Calculated properties

compound  space group  system  theory  remark  result
amorphous In-Ga mixed oxide with a molar In-to-Ga ratio of 1:1  -  metal atom (of those within 4 Å) whose 1s level changes most at an O vacancy (charge +2)  HSE06 on r²SCAN geometries  such values missed their lab check, which had only other elements; a learned potential made the glass; some sites aren't minima in HSE06; some sites include a lasting rearrangement of the glass  unsigned ¹¹⁵In QCC (C_Q), avg. of the 7 sites with In–O CN of 6 260 MHz
GaN(10-10), with one NH2 on each top Ga and one H on each top N  -  reaction N-GaMe2* + N → N-GaMe(CH2)* + NH (hydrogen abstraction by a radical; following N-H* + GaMe3 → N-GaMe2* + CH4; the grafted Ga is bonded to one N and one NH2 of the surface), 0.99 nm² cell  r²SCAN+rVV10  not checked against measurements; no other adsorption site was searched  binding energy of the reactant to the surface (negative if bound) -0.09 eV
aqueous equilibrium [Pb(C2H5O7P2)(H2O)3]⁻ ⇌ [Pb(C2H4O7P2)(H2O)]²⁻ + 2 H2O + H⁺  -  ligand, in any protonation state: 1-hydroxyethane-1,1-diphosphonate  ωB97M-V/C-PCM//B3LYP-D4 with no outer waters and a literature proton hydration energy  the same calculation in ωB97M-V/SMD missed its lab check  ionisation constant pKa at 25 °C 5.9
rocksalt MgO  -  Li–B defect pair (LiMg–BMg), charge +1, spin 1/2, about Cs symmetry, nucleus: O with 6 Mg at 2.08 to 2.14 Å, 2.89 Å from the atom with the most spin, mean of 2 alike  HSE06  HSE06, which gave the structure, may spread the hole too far  p-orbital spin population in the atom's PAW sphere 0.032 electrons
H$_2$O(ad) → OH(ad) + H(ad) on Cp/Ru(10$\bar{1}$5) (Cp precoverage 1.8 × 10¹⁴ cm⁻²)  -  1.69 nm² cell  harmonic transition-state theory on optB88-vdW//rev-vdW-DF2  the same calculation in rev-vdW-DF2 missed its lab check on clean surfaces' barriers; any barrier to entering the layer is left out  decadic logarithm of the reactive sticking coefficient at 300 °C in the absence of blocking by the layer -1.4
an O vacancy with added NH near the interface of amorphous SiO2 on amorphous InGaZnO4  -  6.4 Å into the amorphous InGaZnO4 from interface 1  HISS  one site in one model; a metastable level in HSE06; the passivant doesn't stay bonded at the defect; a nearby site is lower; a lower state of another sort isn't counted; includes a wider rearrangement of the stack; an unsure charge correction; the same calculation in HSE06 missed its lab check  E(+6/+5) − E$_V$, with E$_V$ of amorphous InGaZnO$_4$ 2.04 eV
the reaction cyclo[C(O)CHCH2CHCHCHCHCH]* + O* → cyclo[C(O)CCH2CHCHCHCHCH]* + OH* on Rh(100)  -  -  harmonic transition-state theory on optB88-vdW//rev-vdW-DF2  the same calculation in rev-vdW-DF2 missed its lab check on barriers  200 °C forward rate constant per site at unit coverages, log10(k/s⁻¹) 2.7; 300 °C forward rate constant per site at unit coverages, log10(k/s⁻¹) 4.4; 400 °C forward rate constant per site at unit coverages, log10(k/s⁻¹) 5.6; base-10 logarithm of the per-site reverse rate constant in s⁻¹ at 300 °C and unit coverages 8.8
a-InGaZnO$_4$  -  reaction In-O + NH3 → In-NH2 + H-O of one molecule with one In-O bond, at one 2.19 Å bond picked as typical, with the attacked In bonded to 6 O, and the leaving O to 4 In at angles of 108°, 112° and 139° to the bond  PBE0-D3(BJ) on r²SCAN+rVV10 geometries  not checked against measurements; a learned potential made the glass; the search is unsure in glasses with a metal  energy of the molecular precursor state relative to the gas-phase molecule plus the empty glass 1.14 eV
unmodified AlN (10$\bar{1}$0) surface  -  ordered monolayer of the alcohol C12H26O (R-OH → RO* + H*, R = dodecyl, H* on a surface anion), 3.24 molecules per nm², 1 per cell  r²SCAN+rVV10 on rev-vdW-DF2 geometries  not checked against measurements  monolayer formation energy per molecule from the uncoated substrate and the vapor (negative values favorable) -4.24 eV
gallium in place of an palladium atom in amorphous Pd$_{80}$Si$_{20}$  -  mean over sites  PBEsol on r²SCAN geometries  not checked against measurements; a learned potential made the glass  energy of substitution with Ga and Pd chemical potentials taken from the bulk elements -0.35 eV
CoSi2  Fm-3m  In on Si's site, rich limits set by the pure elements or spontaneous vacancies, ignoring other compounds  PBEsol on r²SCAN geometries  not checked against measurements; may not be converged with the cell's size  dissolution energy of In from bulk In (Co-rich) 1.34 eV; dissolution energy of In from bulk In (Si-rich) 2.21 eV
amorphous In-Zn oxide (In:Zn = 5:1)  -  O atom (bonded to 2 In and 2 Zn; 3.31 Å from the defect) at an O vacancy (charge +2; the missing O was bonded to 2 In and 1 Zn; nearest metals Zn at 2.3 Å, In at 2.3 Å, In at 2.5 Å, Zn at 3.0 Å and Zn at 3.1 Å)  r²SCAN  not checked against measurements; a learned potential made the glass; without the cell's charged background, about 0.2 eV higher per unit of positive charge; with the core hole its sign may differ  initial-state oxygen 1s core-electron binding energy minus its mean value in the film without defects 0.14 eV; initial-state O 1s core-level shift (CLS) from the same atom's binding energy in the pristine structure 0.38 eV
amorphous Ga$_2$O$_3$  -  Ga atom (bonded to 5 O; 2.71 Å from the defect) at interstitial H (charge -1; as H on metal; nearest metals Ga at 1.5 Å, Ga at 2.6 Å, Ga at 2.6 Å, Ga at 2.7 Å and Ga at 3.4 Å)  LAK on r²SCAN geometries  such values missed their lab check; a learned potential made the glass; usually not the lowest form at this charge  ⁷¹Ga quadrupolar coupling constant C_Q 15.2 MHz
reaction cyclo[CH2CH2CHCHCH]* → CpH* + H* on Mo/Si-terminated tetragonal MoSi2(110)  -  -  rev-vdW-DF2  -  C-H bond length in the transition state (breaking bond) 1.67 Å; modulus of the imaginary harmonic frequency of the transition structure on a rigid slab 703 1/cm; q$_{ads}$(TS), net Bader charge -1.57 e; ZPE correction to the forward barrier -0.09 eV
N(ads) on the Al-terminated (100) face of NiAl  -  the most weakly bound atom of an adsorbed layer of 4.5 N atoms/nm² (3 per cell), with the others left on the surface, most stable site  rev-vdW-DF2  -  height of the nitrogen atom over the uppermost atoms of the pristine surface 0.59 Å; N–Al nearest-neighbour distance 1.98 Å; N–Ni nearest-neighbour distance 2.17 Å; distance from N to its nearest N neighbor in the adlayer 2.88 Å; Bader charge on N -2.24 e
hydroxylated α-Al$_2$O$_3$(0001) slab carrying 15.3 bridging OH groups per square nanometer of surface  -  surface O atom (bonded to 2 Al, and to Ga of the adsorbate; level with the adsorbate-free surface's top heavy atom; one of 2 alike) beside the adsorbed product of the step O-H* + O-GaMe2* → (O)2GaMe* + CH4 (earlier: GaMe3 binds at O-H and loses Me as CH4), coverage 0.73 per nm²  r²SCAN on r²SCAN+rVV10 geometries  the product may have lower forms  net Bader charge of the oxygen atom in the ground state -1.50 e; final-state partial charge on O from Bader analysis, including the charge of the core hole -0.87 e; CLS_max − CLS_min for O 1s over like atoms (initial state) 0.15 eV
Ge–Si bond cleavage in Ge(SiH$_3$)(OH)F-SiH$_3$ (a cluster model of SiGe) by F⁻ in aqueous solution  -  3 further explicit waters, etchant at 1 mol/L, an alternative to the lowest path found, associative path  LC-ωPBE-D3(BJ)/SMD//B3LYP-D4  this method missed its lab check; rough, as a constrained structure stands in for a saddle; ωB97M-V's barriers for Ge and SiGe are far above those from measured etch rates  Δ‡G at 25 °C (greatest increase from the reactants or any preceding local minimum) 149.1 kJ/mol
zincblende GaAs  -  substitutional Pd impurity at the Ga site (PdGa), charge -1, spin 1, about C3v symmetry, nucleus: As with 3 Ga at 2.42 to 2.45 Å and 1 Pd at 2.44 Å, 2.44 Å from the atom with the most spin, mean of 3 alike  HSE06  the ground state is unsure; sensitive to the k-mesh  C$_Q$(⁷⁵As) -19.9 MHz; η$_{EFG}$ 0.41; Voronoi spin population of the atom 0.223 electrons; spin-up minus spin-down s occupation in the atom's PAW sphere 0.014 electrons; p-orbital spin population in the atom's PAW sphere 0.106 electrons; integrated d spin density inside the atomic PAW sphere 0.001 electrons
an O vacancy near the interface of SiO2 on the polar faces of 4H-SiC  -  3.1 Å into the amorphous SiO2 from interface 1, the Si face, (0001), of 4H-SiC against SiO2  HISS  one site in one model; shallow levels aren't counted  q(E$_F$ = E$_{VBM}$), 4H-SiC 2 e; stable charge state at the CBM of 4H-SiC 0.00 e
the reaction Ta(NH3)I* → Ta(NH2)(HI)* on N-terminated ε-TaN(10-11)  -  -  harmonic transition-state theory on rev-vdW-DF2  this method missed its lab check on barriers; the path's real top is probably higher; only an estimate, as no saddle converged  base-10 logarithm of the forward reaction rate constant in s⁻¹ at 200 °C -3.8; base-10 logarithm of the forward reaction rate constant in s⁻¹ at 300 °C -1.0; base-10 logarithm of the forward reaction rate constant in s⁻¹ at 400 °C 1.1; log10 of the reverse rate coefficient in s⁻¹ at 300 °C 9.2
wurtzite ZnO  P63mc  Pb on Zn's site, neutral, 1e20 defects/cm³  r²SCAN + T-matrix and Boltzmann transport  this method missed its lab check  mean phonon relaxation rate due to defect scattering at 1.5 THz 230 ns⁻¹; mean phonon relaxation rate due to defect scattering at 2 THz 48 ns⁻¹; mean phonon relaxation rate due to defect scattering at 3 THz 52 ns⁻¹; mean phonon relaxation rate due to defect scattering at 4 THz 50 ns⁻¹
Si(100)-(2×1):H with one H on each dimer atom  -  etch step (*Si)SiCl3 + Cl(g) → *Si• + SiCl4(g) (Cl• breaking the last Si-Si back bond; once the site has reacted with 2 HCl), 1.18 nm² cell  transition-state theory on HSE06-D3(BJ)//r²SCAN+rVV10  this method missed its lab check on barriers; a barrierless path may exist; its electronic state is in doubt; semilocal DFT tends to lower or remove radicals' barriers; the path was followed in a higher electronic state; without the halogen atom's spin-orbit coupling  log10 of the reaction rate per free site (s⁻¹) from the gas at 1 Torr and 25 °C -0.5; log10 of the reaction rate per free site (s⁻¹) from the gas at 1 Torr and 250 °C 1.6; log10 of the reaction rate per free site (s⁻¹) from the gas at 1 Torr and 600 °C 2.8
the reaction Ru(dmbd)(CO)3* → Ru(CH3C(CH2)C(CH2)CH2)(CO)3* + H* on Al-terminated RuAl(100) precovered with 1.2 dmbd per nm²  -  1.61 nm² cell, dmbd: 2,3-dimethylbutadiene  harmonic transition-state theory on r²SCAN+rVV10//rev-vdW-DF2  the same calculation in rev-vdW-DF2 missed its lab check on clean surfaces' barriers; the barrier may be far too high, as the path may not begin at the reactant's lowest pose; any barrier to entering the layer is left out; may be too fast, as any rise to the separated fragments isn't counted  decadic logarithm of the reactive sticking coefficient at 300 °C in the absence of blocking by the layer -8.3
pristine anatase TiO$_2$(101)  -  S atom (bonded to H and C, and to Ti of the surface) of intact adsorbed MeSH, coverage 0.86 per nm²  HSE06 ΔSCF on r²SCAN+rVV10 geometries  not checked against measurements  core-level S 2p3/2 binding-energy shift (relative to S bonded to H and C in gaseous MeSH) -0.14 eV
Aurivillius-phase SrBi2Ta2O9  Cmc21  Mn on Sr's site, in the growth that favours it most, with chemical potentials relative to the elements of -2.02 eV for Mn and -5.01 eV for Sr  r²SCAN with HSE06 band edges  a lower state may be missing; not checked against measurements  energy of formation for net charge +5 with the electron chemical potential at the VBM -3.03 eV
gaseous BMe2(NMe3)  -  name: dimethyl(trimethylamine)boron  G0W0@ωB97X-D3(BJ)//ωB97X-D3(BJ)  not checked against measurements  IE of occupied level 13, numbered from the top with degenerate levels merged 17.8 eV; IE of occupied level 14, numbered from the top with degenerate levels merged 21.0 eV; IE of occupied level 15, numbered from the top with degenerate levels merged 21.0 eV; IE of occupied level 16, numbered from the top with degenerate levels merged 21.8 eV; IE of occupied level 17, numbered from the top with degenerate levels merged 23.8 eV; IE of occupied level 18, numbered from the top with degenerate levels merged 30.0 eV
AlSb  F$\bar{4}$3m  Cu_Al at the Sb core of the 30° Shockley partial dislocation, Burgers vector 1/6⟨112⟩, line along ⟨110⟩, glide plane (111), core structure: glide set, with its core atoms paired along the line, one defect per 17.5 Å of line  HSE06 on r²SCAN geometries  not checked against measurements  thermodynamically stable defect charge state at the core, midgap Fermi level -2 e; stable q (bulk site, E$_F$ − E$_V$ = E$_g$/2) -2 e; charge transition level ε(+1/0) in the bulk, relative to the VBM 0.00 eV; charge transition level ε(0/-1) in the bulk, relative to the VBM 0.20 eV; charge transition level ε(-1/-2) in the bulk, relative to the VBM 0.56 eV
Re diffusion along the Σ3 (112)[1-10] symmetric tilt grain boundary in bcc Mo  -  -  PBEsol  the same calculation in r2SCAN missed its lab check  ΔE for moving the solute from its most stable bulk Mo site to the segregation site (negative = downhill) -0.15 eV
3C-SiC  -  substitutional Cu impurity at the Si site (CuSi), 3C polytype, charge -1, spin 1, about C3v symmetry, nucleus: Si with 4 C at 1.82 to 1.90 Å, 3.03 Å from the atom with the most spin, mean of 3 alike  DD-PBE0 on HSE06 geometries  the isotropic part lacks core polarization  ²⁹Si a$_{iso}$ -5.18 MHz; b(²⁹Si) (A∥ = a + 2b) -0.73 MHz
a single Mg adatom at an A step (with a square microfacet) of Ag(111)  -  -  transition-state theory on r²SCAN+rVV10  this method missed its lab check on barriers; only a scale, as the barrier is under 3 kT  intralayer hop rate per path on the terrace, 25 °C 4e+11 s⁻¹; intralayer hop rate per path on the terrace, 100 °C 5.5e+11 s⁻¹; intralayer hop rate per path on the terrace, 250 °C 8.1e+11 s⁻¹; intralayer hop rate per path on the terrace, 400 °C 1e+12 s⁻¹
bare (110) facet of RuO$_2$  -  etch step NF3(g) → F (on 1 Ru) + NF2 (on 1 Ru) (NF3 breaking its N-F bond), 1.18 nm² cell  rev-vdW-DF2//r²SCAN+rVV10  not checked against measurements; its electronic state is in doubt; r2SCAN+rVV10's magnetism here may be an artefact  adsorption energy E$_{ads}$ prior to reaction, with negative values for exothermic adsorption -0.70 eV; energy of the product relative to the separated reactants -2.59 eV
H/Si$_{0.5}$Ge$_{0.5}$(100)-p(2×2) (buckled dimers) at 6.5 H nm⁻², from the clean surface  -  1.23 nm² cell  r²SCAN+rVV10  from a provisional projection; one random arrangement of the alloy  bond-averaged ICOHP before surface treatment for the surviving backbonds to Ge and Si of a surface Si atom to which the treatment attaches 1 H -5.56 eV; ICOHP_avg of unbroken back bonds to Ge and Si (modified surface, surface Si bonded to 1 added H) -5.32 eV